tetragonal Zr2N (001) (No. 141) (4.8 Å thick) was studied in r2SCAN+SOC, where its surface energy γ equals 1.71 J/m^2.

orthorhombic Al8CoRu7 (No. 65) was studied in AM05, where its mean density of states in a window of roughly ±0.4 eV centred on E_F equals 0.752 states/eV per atom.